We ran PBEsol on r2SCAN+rVV10 geometries on a free-standing (-111) film of 3 cation layers cut from monoclinic (P21/c) HfO2 (with 4 H2O taken up on each face per 44 Å² cell) (remark: not checked against measurements; some molecules are loosely bound and turn easily; sensitive to the arrangement of H) and found that its absolute vacuum-level difference between the two surfaces is 0.00 eV.